First-principles data

Crystal  Space group  Case  Theory  Remark  Reciprocal of the direction-averaged inverse hole effective mass [m_0]
C5FeO5  C2/c  +2.4% biaxial strain in the (100) plane  r2SCAN+D3(BJ)  doubtful  6.915